According to r2SCAN+U, Sr2ErCu2GaO7 (Ima2) has a ⟨q_Bader⟩(Sr) of 1.61 e, a ⟨q_Bader⟩(Er) of 2.20 e, a ⟨q_Bader⟩(Cu) of 1.10 e, a ⟨q_Bader⟩(Ga) of 1.84 e and a ⟨q_Bader⟩(O) of -1.35 e. At the DFT (r2SCAN) level, calcium nickel arsenide (CaNi6As4) (P-6m2) shows a plasma frequency ωp of 3.52 eV, an rms band velocity at the Fermi level of 3.58 ×10⁵ m/s, a resistivity–mean free path product (ρλ) of 14.8 ×10⁻¹⁶ Ω m², a minimum plasma frequency of 3.26 eV, a largest intraband plasma frequency of 3.98 eV and a ρ × λ (best axis) of 11.7 ×10⁻¹⁶ Ω m². According to DFT (r2SCAN), Y3Mg3CuSn2 (P-62m) has a hyperbolic window width of 0.13 eV and a mean imaginary dielectric constant ε₂ due to interband transitions at wavelengths of 800 to 2500 nm of 27. At the DFT (r2SCAN) level, ThMoB4 (Cmmm) shows a (ρλ)_max (worst transport axis) of 36.3 ×10⁻¹⁶ Ω m² and a transport spin polarization of -11 %.